Computed values

vacancy-ordered double perovskite Rb2SnBr6 [Fm-3m], neutral Br vacancy / r2SCAN+rVV10 / change of the net moment by a vacancy: 0.75 μB
alpha-AlAsO$_{4}$, neutral vacancy on the O sublattice (V$_\text{O}$) / r2SCAN / change of the net moment by a vacancy: 0.00 μB
CuMoO4-III [P-1], neutral O vacancy / r2SCAN / change of the net moment by a vacancy: 0.73 μB
WMo3Se8 [P63/mmc], neutral Se vacancy / r2SCAN+rVV10 / change of the net moment by a vacancy: 0.00 μB
CaFeO3 [Imma], neutral O vacancy / r2SCAN+U / change of the net moment by a vacancy: 2 μB
Cr$_{2}$CuO$_{7}$ [C2], neutral vacancy on the O sublattice (V$_\text{O}$) / r2SCAN+U / change of the net moment by a vacancy: -2 μB
CrHg$_{2}$O$_{5}$ [P$\bar{1}$], neutral vacancy on the O sublattice (V$_\text{O}$) / r2SCAN+U / change of the net moment by a vacancy: 0.00 μB
cubic double perovskite TaScBa$_{2}$O$_{6}$, neutral vacancy on the O sublattice (V$_\text{O}$) / r2SCAN / change of the net moment by a vacancy: 0.00 μB
AlCsSe$_{2}$ [C2/c], neutral vacancy on the Al sublattice (V$_\text{Al}$) / r2SCAN / change of the net moment by a vacancy: 1 μB
AlNaSe$_{2}$ [I4/mcm], neutral vacancy on the Al sublattice (V$_\text{Al}$) / r2SCAN / change of the net moment by a vacancy: 1 μB
LiSi$_{5}$BO$_{12}$ [P1], neutral vacancy on the Si sublattice (V$_\text{Si}$) / r2SCAN / change of the net moment by a vacancy: 0.00 μB
CoRbO$_{2}$ [I$\bar{4}$2d], neutral vacancy on the O sublattice (V$_\text{O}$) / r2SCAN+U / change of the net moment by a vacancy: 0.00 μB
VO(AsO4) [P4/n], neutral O vacancy / r2SCAN / change of the net moment by a vacancy: 0.00 μB
YCuSe2 [P3m1], neutral Se vacancy / r2SCAN / change of the net moment by a vacancy: 0.00 μB
spodumene (AlLiSi$_{2}$O$_{6}$), neutral vacancy on the Si sublattice (V$_\text{Si}$) / r2SCAN / change of the net moment by a vacancy: 0.00 μB
KVTeO6 [P3], neutral O vacancy / r2SCAN+U / change of the net moment by a vacancy: 0.00 μB
NaNi2MnO6 [C2], neutral O vacancy / r2SCAN+U / change of the net moment by a vacancy: 0.00 μB
CuRbSe [P6$_{3}$/mmc], neutral vacancy on the Se sublattice (V$_\text{Se}$) / r2SCAN / change of the net moment by a vacancy: 0.00 μB
BeZnK$_{4}$O$_{4}$ [I222], neutral vacancy on the Zn sublattice (V$_\text{Zn}$) / r2SCAN / change of the net moment by a vacancy: 2 μB
KBaFe2O6 [R-3m], neutral O vacancy / r2SCAN+U / change of the net moment by a vacancy: 0.00 μB
Sr2CrNpO6 [I4/m], neutral O vacancy / r2SCAN+U / change of the net moment by a vacancy: 4 μB
FeInB$_{2}$O$_{6}$ [R$\bar{3}$], neutral vacancy on the O sublattice (V$_\text{O}$) / r2SCAN+U / change of the net moment by a vacancy: 2 μB
Ba2FeNbO6 [Fm-3m], neutral O vacancy / r2SCAN / change of the net moment by a vacancy: 0.14 μB
HgCa$_{2}$N$_{2}$ [I4/mmm], neutral vacancy on the N sublattice (V$_\text{N}$) / r2SCAN+rVV10 / change of the net moment by a vacancy: 0.00 μB
Ni2Th2CmN5 [Immm], neutral N vacancy / r2SCAN / change of the net moment by a vacancy: -1.22 μB
LiSi11BO24 [P1], neutral Li vacancy / r2SCAN / change of the net moment by a vacancy: 0.00 μB
SrBi2O6 [P-31m], neutral O vacancy / r2SCAN / change of the net moment by a vacancy: 0.00 μB
ZnS$_{2}$ [P$\bar{4}$2$_{1}$m], neutral vacancy on the Zn sublattice (V$_\text{Zn}$) / r2SCAN / change of the net moment by a vacancy: 0.00 μB
VCrO$_{5}$ [P4/n], neutral vacancy on the O sublattice (v$_\text{O}$) / r2SCAN+U / change of the net moment by a vacancy: 2 μB
ZnInGaO4 [R3m], neutral O vacancy / r2SCAN / change of the net moment by a vacancy: 0.00 μB
Ba2HfS4 [I4/mmm], neutral S vacancy / r2SCAN+rVV10 / change of the net moment by a vacancy: 0.00 μB
K2NiF4-type FeSr$_{2}$O$_{4}$, neutral vacancy on the O sublattice (V$_\text{O}$) / r2SCAN / change of the net moment by a vacancy: 1.52 μB